First-principles data

In-Ga-O in the amorphous phase (In:Ga at. ratio 1:2), Ga atom (bonded to 4 O; 2.62 Å from the defect) at interstitial H (charge -1; as H on metal; nearest metals In at 1.8 Å, Ga at 1.9 Å, Ga at 2.6 Å, In at 2.7 Å and Ga at 3.2 Å)
functional: r2SCAN meta-GGA
remark: such values missed their lab check; a learned potential made the glass; usually not the lowest form at this charge
⁷¹Ga C_Q: 21.7 MHz
asymmetry parameter of the nuclear quadrupole interaction: 0.83